With DFT (r2SCAN), we obtain for O replacing N in Al<sub>2</sub>NP [P-4m2] (1/8 substitution) an energy of substitution of -1.91 eV.
With r2SCAN+SOC, we obtain for Sb replacing Ge in ScZnGe (scandium zinc germanide) [P6<sub>3</sub>/mmc] (1/12 substitution) a DOS within ~0.4 eV of E<sub>F</sub> of 0.254 states/eV per atom.
With MS1, we obtain for an atomically thin sheet of Sn<sub>2</sub>Te<sub>3</sub> (tin telluride) [R-3m] (1L nanosheet) (remark: doubtful: it includes the strain energy of another functional's geometry) a ΔE<sub>f</sub> of -0.17 eV/atom.
Calculations on the La-Y-Ag-Au compound La<sub>2</sub>Y<sub>6</sub>AgAu<sub>3</sub> [I4mm] with MACE-MPA-0 (machine-learned potential) yield an ω<sub>max</sub>(Γ) of the simulation cell of 126.6 cm-1 and a formation energy referenced to the P4/mmm phases of LaY<sub>3</sub>Ag<sub>2</sub> and LaY<sub>3</sub>Au<sub>2</sub> of -0.711 meV/atom.
Calculations on neutral O in an interstitial position in Ag-Cu-In compound AgCu<sub>6</sub>In [P-6m2] (24-atom host supercell, chemical potentials taken from the elemental phases) with MACE-MPA-0 (machine-learned potential) yield a defect formation energy of -0.59 eV.
Calculations on the W-Ir-Co compound WIrCo<sub>2</sub> [Cmcm] with DFT (r2SCAN) yield a calculated E<sub>g</sub> of 0.00 eV.
With DFT (PBEsol), we obtain for Na replacing Mo in MoP (molybdenum phosphide) [P3m1] (1/18 substitution) a DOS within ~0.4 eV of E<sub>F</sub> of 0.389 states/eV per atom.
Calculations on a neutral Sc antisite on the Ga site in Y<sub>2</sub>ScGaN<sub>4</sub> (yttrium scandium gallium nitride) [C2/m] (32-atom host supercell, chemical potentials taken from the elemental phases) with PET-OMat-S (machine-learned potential) yield a defect formation energy of -4.02 eV.